Computed values

crystal, symmetry, case, method, result
Co2Pt3NiCu2, P-1, -, HSE12, electronic density of states near the Fermi level (within about 0.4 eV) 0.254 states/eV per atom; spin polarization near the Fermi level -15.17 %; maximum atom-resolved spin moment 2.260 Bohr magnetons
Sr2Mg3CdSb2Bi2, Cm, -, GW (G₀W₀@PBE), calculated energy gap 1.12 eV
fergusonite lutetium niobate, -, "Mn_{Lu} defect, substituted fraction x = 1/4", HSE06 hybrid DFT, calculated widest band gap in the vicinity of the Fermi level 2.764 eV; calculated energy gap between occupied and unoccupied states 2.764 eV; cell spin magnetic moment 4 Bohr magnetons; maximum atom-resolved spin moment 3.522 Bohr magnetons
Ti2ZnN, P6_3/mmc, "S_{N} defect, substituted fraction x = 1/8", MACE-MPA-0 (machine-learned potential), substitutional energy 2.57 eV
Co2Pt3Mn4, C2/m, -, MACE-MPA-0 (machine-learned potential), bulk elastic modulus 137 GPa
NiPd2Sn4, P1, -, DFT (PBEsol), electronic density of states near the Fermi level (within about 0.4 eV) 0.409 states/eV per atom; mixing energy relative to Ni3Sn4 and Pd3Sn4 in the C2/m structure 11.43 meV atom⁻¹
Sr2Pd6BSi, R-3m, "Ba_{Sr} defect, substituted fraction x = 1/8", r2SCAN meta-GGA, electronic density of states near the Fermi level (within about 0.4 eV) 0.396 states/eV per atom
magnesium acetylide(110) surface, P4_2/mnm, 5.5 Å thick film, r2SCAN+rVV10, surface energy 0.91 J/m^2